{"formula": "LiCN", "sg": "Pnma, no. 62", "xc": "r²SCAN", "bulk modulus K [GPa]": 8}
{"formula": "TiHf2O6", "sg": "Pbcn, no. 60", "xc": "r²SCAN+rVV10", "bulk modulus K [GPa]": 135}